Computed values

| crystal | case | theory | result |
|---|---|---|---|
| first transition state for cleavage of the Ga–As bond in the GaAs cluster model Ga(OH)2(H2O)-AsH2 by OH⁻ in aqueous solution | no further explicit waters, etchant at 1 mol/L, hydrolysis; at this point: Ga-O forms and Ga-As breaks | ωB97M-V/SMD//B3LYP-D4 | Ga-As Wiberg bond order (bond to the leaving group) 0.26; intrinsic atomic orbital charge on the central Ga 1.27 e; intrinsic atomic orbital charge on the leaving As -0.60 e; Ga-O Wiberg bond order (forming bond) 0.34 |
| first intermediate species in the splitting of the Ga–As linkage of GaCl2(H2O)–AsH2 (a molecular cluster model of GaAs) by HCl attack in water | 3 further explicit waters, etchant at 1 mol/L, its parts already together, a path on which the metal first binds the new group; at this point: with the bond whole and a new group other than water on the metal | ωB97M-V/SMD//B3LYP-D4 | Ga-As Wiberg bond order (bond to the leaving group) 0.94; intrinsic atomic orbital charge on the central Ga 0.61 e; intrinsic atomic orbital charge on the leaving As -0.10 e |